At the LAK on r2SCAN geometries level, an O atom (bonded to 1 In and 3 Zn; 2.68 Å from the defect) at an O vacancy (charge +2; the missing O was bonded to 1 In and 3 Zn; nearest metals Zn at 2.0 Å, In at 2.2 Å, Zn at 2.4 Å, Zn at 2.7 Å and Zn at 3.3 Å) in amorphous InGaZnO4 (remark: such values missed their lab check; a learned potential made the glass; includes a lasting rearrangement of the glass) shows a quadrupole coupling C_Q of ¹⁷O of 2.84 MHz.
According to PBEsol ΔSCF on r2SCAN+rVV10 geometries, an F atom (in F4H3MoN2; bonded to Mo; accepting an H bond from N) of the adsorbed product of the step N-MoF5* + N2H4 → N-MoF4(NHNH2)* + HF (earlier: MoF6 binds at N-H and loses F as HF) on NH2/NH-terminated β-Si3N4(0001) with 6.0 NH2 nm⁻² and 6.0 NH nm⁻² (coverage 0.67 per nm²) (remark: not checked against measurements; the product may have lower forms) has a core-level F 1s binding-energy shift (relative to F bonded to Mo in gaseous MoF6) of -5.91 eV.
At the r2SCAN with HSE06 band edges level, molybdenum in an interstitial position in hexagonal La2O3 (in the growth that favours it most, with chemical potentials relative to the elements of 0 eV for Mo) (remark: a lower state may be missing; not checked against measurements) shows a formation energy with Fermi level at valence band top (charge +3) of -4.99 eV, a formation energy with Fermi level at valence band top (charge +2) of -2.02 eV, a formation energy with Fermi level at valence band top (charge +1) of 0.99 eV, a formation energy with Fermi level at valence band top (charge 0) of 4.93 eV and a formation energy with Fermi level in mid gap of 2.94 eV.
At the ωB97M-V//PBE0-D3(BJ) level, the gas-phase reaction ZrF4(SMe2) → ZrF4 + Me2S (remark: not checked against measurements) shows a bond dissociation enthalpy at 298 K of 68.9 kJ/mol, a Gibbs energy of reaction at 298 K and 1 bar of 27 kJ/mol, a Gibbs energy of reaction at 500 K and 1 bar of -4 kJ/mol and a Gibbs energy of reaction at 700 K and 1 bar of -34 kJ/mol.
At the ωB97M-V//r2SCAN+rVV10 level, the reaction O-H* + SiMe3(NMe2) → O-SiMe3* + HNMe2 (first ligand exchange) on hydroxylated monoclinic-phase ZrO2 (001), bridging OH site density 7.5 per nm² (1.07 nm² cell) (remark: r2SCAN+rVV10 missed its lab check on barriers) shows an activation barrier (from the adsorbed state) of 0.68 eV, a transition-state energy (relative to the separated reactants) of -0.26 eV, a reverse barrier (from the adsorbed products) of 1.28 eV and an overall barrier (largest rise from any state to a later one, desorption included) of 0.68 eV.
According to r2SCAN+rVV10, the reaction CBr4(g) → CBr3* + Br* (dissociative adsorption; CBr3 goes to the As atom and Br to the Ga atom) at the two atoms of one dimer (bare Ga and bare As) on clean GaAs(001) with α-type c(4×4) reconstruction (the dimer is the middle one of its block, 1.28 nm² cell) (remark: this method missed its lab check on barriers) has an activation barrier (from the adsorbed state) of 0.30 eV, a transition-state energy (relative to the separated reactants) of -0.53 eV, a reverse barrier of 1.57 eV and an overall barrier (largest rise from any state to a later one) of 0.30 eV.
According to PBEsol, randomly distributed substitutional Si on Ta sites in TaN (P-6m2) (5.9 per 100 lattice sites, or 12% of the Ta sites) has a root-mean-square displacement of the atoms from their lattice sites of 0.20 Å and a largest principal strain against the perfect crystal at equal volume (in any cell, uncertain by up to 2 points) of 0.9 %.
At the vdW-DF2 level, W(CO)6/(2×2)-O/Ir(111) with a quarter monolayer of fcc-site O (coverage 0.98 per nm², reacted: split into WC4O4 (on Ir and O) and 2 × CO (on Ir), 2 W-C bonds opened) (remark: not checked against measurements; other products may be lower) shows a reactive adsorption energy from the gas (negative if exothermic) of -2.28 eV.